{"compound": "cubic AlN (110)", "space_group": "F-43m", "system": "d_slab = 12.4 Å", "method": "PBE0@PBE", "EA [eV]": 2.22, "experiment": "AlN (P63mc): electron affinity 1.9 eV"}
{"compound": "tetragonal NbN (110)", "space_group": "I4_1md", "system": "d_slab = 6.2 Å", "method": "PET-OMat-S (machine-learned potential)", "specific surface energy [J/m²]": 2.58}